First-principles data

| Formula | Symmetry | Case | Functional | Remark | Ionization potential [eV] |
|---|---|---|---|---|---|
| wurtzite CdO(112̄0) surface | - | 5.4 Å thick film | PBEsol+D3 | - | 5.82 |
| InSbSe3 | - | sheet | PBEsol | doubtful | 5.31 |
| SrO | P63/mmc | (10-11) surface, 11.9 Å film | PBEsol | - | 4.47 |
| hexagonal Al₃PAs₂(101̄0) surface | P6₃mc, No. 186 | 6.9 Å thick film | HSEsol | - | 5.95 |
| trigonal HgSnS(112̄0) surface | P3m1, No. 156 | 9.9 Å thick film | HSE12 | - | 5.08 |
| orthorhombic CsBr₃(010) surface | Pnma, No. 62 | 9.8 Å thick film | PBEsol | - | 5.93 |
| ScPS₄ | - | two-dimensional structure | HSEsol | - | 7.21 |
| monoclinic InGa₂TeSe₂ | Cm, No. 8 | two-dimensional structure, 1 layer thick | PBE0@PBE | doubtful | 6.00 |
| Y2CrMnO6 | P21/c | (010) surface, 8.5 Å film | PBEsol | not the ground state | 4.11 |
| monoclinic Co₂V₂O₇(110) surface | C2/m, No. 12 | 9.8 Å thick film | HSEsol | - | 7.77 |
| monoclinic In₃Al₂NP₄(010) surface | Cm, No. 8 | 5.9 Å thick film | LDA | - | 5.53 |
| Li2TeI6 | - | sheet | r2SCAN | - | 6.61 |
| monoclinic In₂ZrCl₆(001) surface | C2/m, No. 12 | 5.7 Å thick film | PBEsol | - | 6.64 |
| monoclinic Bi₃SeS₃(010) surface | P2₁/m, No. 11 | 7.7 Å thick film | rev-vdW-DF2 | - | 4.72 |
| Al2S3 | C2/m | (100) surface, 14.9 Å film | TM | - | 6.24 |
| GeS | - | neutral point defect V_{S} in a sheet, supercell of 32 atoms | PBEsol | doubtful | 5.89 |
| In4GaP4As | I-4m2 | (100) surface, 8.2 Å film | HISS+SOC | - | 5.75 |
| Ruddlesden-Popper Ba2ZrO4 | I4/mmm | (100) surface, 8.3 Å film | r2SCAN+D3(BJ)-ATM | - | 3.91 |
| trigonal RbIrPoO₆(112̄0) surface | P312, No. 149 | 5.5 Å thick film | HSE06 | doubtful: the cell may not be fully relaxed | 6.70 |
| monoclinic SnPt₃S₄Se₄ | Cm, No. 8 | two-dimensional structure, N = 2 layers | TASK | doubtful | 6.01 |
| monoclinic Sc₃MoN₄(110) surface | P2/c, No. 13 | 7.9 Å thick film | r2SCAN | - | 2.68 |
| CaSnF6 | Fm-3m | (001) surface, 12.7 Å film | WC | - | 8.94 |
| BiSeBr | - | sheet | mBEEF | doubtful | 7.03 |
| rhombohedral HgIn₄P₄S(112̄0) surface | R3m, No. 160 | 4.2 Å thick film | HSE06 | - | 5.95 |